HSE06 on r2SCAN geometries gives a Ga atom (bonded to 5 O at 1.87 to 2.04 Å) in amorphous InGaO_x (In/Ga = 2/1) (defect-free, quenched sample 5) (remark: such values missed their lab check; a learned potential made the glass) a quadrupole interaction constant C_Q of the ⁷¹Ga nucleus of 17.0 MHz. r²SCAN predicts that a Ga atom (bonded to 4 O; 3.29 Å from the defect) at an O vacancy (charge 0; the missing O was bonded to 2 Ga and 1 Zn; nearest metals Ga at 1.5 Å, Ga at 1.5 Å, Zn at 2.3 Å, Ga at 2.9 Å and Ga at 3.3 Å) in amorphous GaZnO_x (Ga/Zn = 2/1) (remark: such values missed their lab check; a learned potential made the glass) has a quadrupole interaction constant C_Q of the ⁷¹Ga nucleus of -14.9 MHz and an EFG asymmetry parameter η of 0.85. HSE06 on r2SCAN geometries predicts that a Ga atom (bonded to 5 O; 2.59 Å from the defect) at interstitial H (charge -1; as a hydroxyl; nearest metals Ga at 2.6 Å, In at 2.7 Å, In at 2.9 Å, In at 2.9 Å and Ga at 2.9 Å) in amorphous InGaO_x (In/Ga = 1/1) (remark: such values missed their lab check; a learned potential made the glass; metals trap two of the electrons, and in HSE06 such forms are almost never as stable as charge +1) has a quadrupole interaction constant C_Q of the ⁷¹Ga nucleus of -9.9 MHz. LAK on r2SCAN geometries predicts that a Ga atom (bonded to 4 O; 3.92 Å from the defect) at an O vacancy holding one H (charge -1; as H on metal; the missing O was bonded to 2 In and 1 Zn; nearest metals In at 1.8 Å, In at 1.9 Å, Zn at 2.2 Å, Ga at 3.3 Å and Zn at 3.5 Å) in amorphous InGaZnO4 (cooled at 3 K/ps) (remark: such values missed their lab check; a learned potential made the glass; it may ionize in a larger cell; metals trap two of the electrons, and in HSE06 such forms are almost never as stable as charge +1) has a quadrupole interaction constant C_Q of the ⁷¹Ga nucleus of 12.1 MHz. HSE06 on r2SCAN geometries predicts that a Ga atom (bonded to 5 O at 1.85 to 2.02 Å) in a-In–Ga–Zn–O with cation ratio In:Ga:Zn = 2:3:1 (defect-free, quenched sample 3) (remark: such values missed their lab check; a learned potential made the glass) has a quadrupole interaction constant C_Q of the ⁷¹Ga nucleus of -12.3 MHz. HSE06 on r2SCAN geometries gives a Ga atom (bonded to 4 O; 3.26 Å from the defect) at an O vacancy (charge +2; the missing O was bonded to 2 Ga and 2 Zn; nearest metals Zn at 2.1 Å, Ga at 2.5 Å, Zn at 2.5 Å, Ga at 3.3 Å and Ga at 3.3 Å) in a-In–Ga–Zn–O with cation ratio In:Ga:Zn = 1:3:6 (remark: such values missed their lab check; a learned potential made the glass; includes a lasting rearrangement of the glass) a quadrupole interaction constant C_Q of the ⁷¹Ga nucleus of 9.6 MHz. HSE06 on r2SCAN geometries gives a Ga atom (bonded to 4 O; to 5 O without the defect; 2.46 Å from the defect) at interstitial H (charge +1; as a hydroxyl; nearest metals Ga at 2.4 Å, Ga at 2.5 Å, Ga at 2.7 Å, Ga at 3.0 Å and Ga at 3.5 Å) in amorphous-phase Ga<sub>2</sub>O<sub>3</sub> (remark: such values missed their lab check; a learned potential made the glass; includes a lasting rearrangement of the glass) a quadrupole interaction constant C_Q of the ⁷¹Ga nucleus of 24.3 MHz. r²SCAN gives a Ga atom (bonded to 4 O; 2.65 Å from the defect) at interstitial H (charge -1; as a hydroxyl; nearest metals Ga at 2.3 Å, Ga at 2.5 Å, Ga at 2.6 Å, Ga at 2.7 Å and Ga at 2.9 Å) in amorphous InGaO_x (In/Ga = 1/5) (remark: such values missed their lab check; a learned potential made the glass; metals trap two of the electrons, and in HSE06 such forms are almost never as stable as charge +1; includes a lasting rearrangement of the glass) a quadrupole interaction constant C_Q of the ⁷¹Ga nucleus of 16.9 MHz and an EFG asymmetry parameter η of 0.61.